When TiTa2W3 (Cmm2, No. 35) is calculated with PBEsol, the polycrystalline P-wave velocity is 4.564 km s⁻¹, the transverse elastic wave velocity in the polycrystal is 2.216 km s⁻¹ and the elastic-constant Debye temperature TD is 292.1 K.
We ran PBEsol on Zr8SeS3 (Imm2) and found that its polycrystalline P-wave velocity is 5.770 km s⁻¹, its transverse elastic wave velocity in the polycrystal is 3.149 km s⁻¹ and its elastic-constant Debye temperature TD is 384.6 K.
When IrAlO4 (Cmmm, No. 65) is calculated with PBEsol, the polycrystalline P-wave velocity is 7.079 km s⁻¹, the transverse elastic wave velocity in the polycrystal is 3.868 km s⁻¹ and the elastic-constant Debye temperature TD is 599.6 K.
When Mg2SnGeP4 (I-4, No. 82) is calculated with r2SCAN, the polycrystalline P-wave velocity is 5.867 km s⁻¹, the transverse elastic wave velocity in the polycrystal is 3.178 km s⁻¹ and the elastic-constant Debye temperature TD is 368.8 K.
When TaV2Ru3Co3Pt3 (P-1, No. 2) is calculated with PBEsol, the polycrystalline P-wave velocity is 6.028 km s⁻¹, the transverse elastic wave velocity in the polycrystal is 3.458 km s⁻¹ and the elastic-constant Debye temperature TD is 485.8 K.
When NbFe4Pd (F-43m) is calculated with MACE-MPA-0 (machine-learned potential), the polycrystalline P-wave velocity is 5.875 km s⁻¹, the transverse elastic wave velocity in the polycrystal is 3.152 km s⁻¹ and the elastic-constant Debye temperature TD is 443.4 K.
When Au4Mg3In5 (P-43m) is calculated with PET-OMat-S (machine-learned potential), the polycrystalline P-wave velocity is 2.870 km s⁻¹, the transverse elastic wave velocity in the polycrystal is 0.800 km s⁻¹ and the elastic-constant Debye temperature TD is 94.86 K.
We ran PBEsol on CsRb3Te4 (Pm, No. 6) and found that its polycrystalline P-wave velocity is 2.355 km s⁻¹, its transverse elastic wave velocity in the polycrystal is 1.366 km s⁻¹ and its elastic-constant Debye temperature TD is 132.9 K.
When GaAl2NP2 (Imm2, No. 44) is calculated with PBEsol, the polycrystalline P-wave velocity is 7.415 km s⁻¹, the transverse elastic wave velocity in the polycrystal is 4.165 km s⁻¹ and the elastic-constant Debye temperature TD is 539.9 K.
We ran EAM (force field) on TaMoNiAl (F-43m) and found that its polycrystalline P-wave velocity is 4.084 km s⁻¹, its transverse elastic wave velocity in the polycrystal is 1.792 km s⁻¹ and its elastic-constant Debye temperature TD is 240.7 K.
When RuTe2 (Pa-3) (at 2 GPa) is calculated with PBEsol, the polycrystalline P-wave velocity is 5.302 km s⁻¹, the transverse elastic wave velocity in the polycrystal is 3.071 km s⁻¹ and the elastic-constant Debye temperature TD is 364.8 K.
When YGaF6 (R-3) is calculated with PBEsol (remark: doubtful: two programs disagree under PBEsol), the polycrystalline P-wave velocity is 3.156 km s⁻¹.
We ran BLYP on Mg2HgPb (Fm-3m, No. 225) and found that its polycrystalline P-wave velocity is 2.227 km s⁻¹, its transverse elastic wave velocity in the polycrystal is 0.733 km s⁻¹ and its elastic-constant Debye temperature TD is 85.10 K.
When Mg2SnGeAsP3 (P1) is calculated with PBEsol, the polycrystalline P-wave velocity is 5.242 km s⁻¹, the transverse elastic wave velocity in the polycrystal is 2.749 km s⁻¹ and the elastic-constant Debye temperature TD is 317.4 K.
When NaCaP (F-43m) is calculated with PET-OMat-S (machine-learned potential), the polycrystalline P-wave velocity is 5.865 km s⁻¹, the transverse elastic wave velocity in the polycrystal is 3.454 km s⁻¹ and the elastic-constant Debye temperature TD is 384.7 K.
When Rb2YScSe3S (Pm, No. 6) is calculated with PBEsol, the polycrystalline P-wave velocity is 4.220 km s⁻¹, the transverse elastic wave velocity in the polycrystal is 2.454 km s⁻¹ and the elastic-constant Debye temperature TD is 269.1 K.
When IrAu3 (Pm-3m) is calculated with SevenNet-0 (machine-learned potential), the polycrystalline P-wave velocity is 3.208 km s⁻¹, the transverse elastic wave velocity in the polycrystal is 1.125 km s⁻¹ and the elastic-constant Debye temperature TD is 147.9 K.
When B4P2AsSb (Pmm2, No. 25) is calculated with GFN1-xTB (tight binding), the polycrystalline P-wave velocity is 7.999 km s⁻¹, the transverse elastic wave velocity in the polycrystal is 4.957 km s⁻¹ and the elastic-constant Debye temperature TD is 687.0 K.
When NbPt3 (Pm-3m, No. 221) is calculated with PET-OMAD-S (machine-learned potential), the polycrystalline P-wave velocity is 4.371 km s⁻¹, the transverse elastic wave velocity in the polycrystal is 2.047 km s⁻¹ and the elastic-constant Debye temperature TD is 275.6 K.
We ran PET-OMat-S (machine-learned potential) on LiMgHgSb (F-43m, No. 216) and found that its polycrystalline P-wave velocity is 3.073 km s⁻¹, its transverse elastic wave velocity in the polycrystal is 1.517 km s⁻¹ and its elastic-constant Debye temperature TD is 180.5 K.
When SrCa3Te3S (Amm2) is calculated with PBEsol, the polycrystalline P-wave velocity is 4.282 km s⁻¹, the transverse elastic wave velocity in the polycrystal is 2.506 km s⁻¹ and the elastic-constant Debye temperature TD is 266.2 K.
We ran PBEsol on Sc2CrMn2Fe (C2/m, No. 12) (remark: doubtful) and found that its polycrystalline P-wave velocity is 6.030 km s⁻¹, its transverse elastic wave velocity in the polycrystal is 2.941 km s⁻¹ and its elastic-constant Debye temperature TD is 412.0 K.
We ran MACE-MPA-0 (machine-learned potential) on MnFeCoSi (F-43m) and found that its polycrystalline P-wave velocity is 6.663 km s⁻¹, its transverse elastic wave velocity in the polycrystal is 3.870 km s⁻¹ and its elastic-constant Debye temperature TD is 576.3 K.
When Gd3ScS (Pm-3m, No. 221) is calculated with MACE-MPA-0 (machine-learned potential), the polycrystalline P-wave velocity is 3.574 km s⁻¹, the transverse elastic wave velocity in the polycrystal is 2.016 km s⁻¹ and the elastic-constant Debye temperature TD is 214.4 K.
When WVN (C2/m, No. 12) is calculated with PBEsol, the polycrystalline P-wave velocity is 6.047 km s⁻¹, the transverse elastic wave velocity in the polycrystal is 2.885 km s⁻¹ and the elastic-constant Debye temperature TD is 432.8 K.
We ran PET-OMat-S (machine-learned potential) on ScPdCoIn (F-43m) and found that its polycrystalline P-wave velocity is 4.614 km s⁻¹, its transverse elastic wave velocity in the polycrystal is 2.257 km s⁻¹ and its elastic-constant Debye temperature TD is 295.5 K.
When L12 trititanium aluminide (Pm-3m, No. 221) is calculated with PBEsol, the polycrystalline P-wave velocity is 6.979 km s⁻¹, the transverse elastic wave velocity in the polycrystal is 4.018 km s⁻¹ and the elastic-constant Debye temperature TD is 527.0 K. When Ti0.75Al0.25 (alloy, α2) is measured, the Debye temperature is 495 K (calorimetric, low-temperature calorimetry).
When Ta2TiMo9 (Immm, No. 71) is calculated with PBEsol, the polycrystalline P-wave velocity is 5.893 km s⁻¹, the transverse elastic wave velocity in the polycrystal is 3.017 km s⁻¹ and the elastic-constant Debye temperature TD is 402.6 K.
We ran WC on ScPtAs (F-43m, No. 216) and found that its polycrystalline P-wave velocity is 4.570 km s⁻¹, its transverse elastic wave velocity in the polycrystal is 2.268 km s⁻¹ and its elastic-constant Debye temperature TD is 284.1 K.
When Al2InB2As5 (Cm, No. 8) is calculated with PBEsol, the polycrystalline P-wave velocity is 5.643 km s⁻¹, the transverse elastic wave velocity in the polycrystal is 3.259 km s⁻¹ and the elastic-constant Debye temperature TD is 399.7 K.
We ran PBEsol on YBi3O4Se2 (Amm2, No. 38) and found that its polycrystalline P-wave velocity is 3.929 km s⁻¹, its transverse elastic wave velocity in the polycrystal is 2.061 km s⁻¹ and its elastic-constant Debye temperature TD is 262.3 K.
When KNa2P (Fm-3m) is calculated with PET-OMat-S (machine-learned potential), the polycrystalline P-wave velocity is 4.322 km s⁻¹, the transverse elastic wave velocity in the polycrystal is 2.409 km s⁻¹ and the elastic-constant Debye temperature TD is 276.8 K.